DFT results

Calculations on a surface Si atom (bonded to 3 Co and 2 Si, and to I and Hf of the adsorbate; level with the adsorbate-free surface's top heavy atom; one of 2 alike) beside reacted HfI4 (split into HfI3 (on Co and Si) and I (on Co and Si)) on adsorbate-free CoSi2(111) cut to expose an intact Si-Co-Si sandwich layer (adsorbate coverage of 0.91 per nm²) with r2SCAN+rVV10 (remark: other products may be lower) yield a shortest Si–Co bond length of 2.23 Å, a maximum bond distance r_max(Si–Co) of 2.27 Å, a minimum bond distance r_min(Si–Si) of 2.55 Å, a max. Si-Si bond distance of 2.56 Å, a Si–I bond length to the adsorbate of 2.74 Å and a Si–Hf bond length to the adsorbate of 2.76 Å.